DFT results

Task: estimate the transition-state theory on HSE06-D3(BJ)//r²SCAN+rVV10 result for the reaction O-VOCl2* + H2O → O-VCl2(OH)2* (addition across a double bond; following O-H* + VOCl3 → O-VOCl2* + HCl; the grafted V is bonded to one O of the surface) on α-cristobalite SiO2(101) terminated by 4.9 non-geminal single silanol groups per nm² (1.63 nm² cell) (remark: not checked against measurements).
Answer: log10 k (s⁻¹) for barrier crossing from the adsorbed state, 300 °C 1.0 and log10 k (s⁻¹) for barrier crossing from the adsorbed state, 400 °C 2.5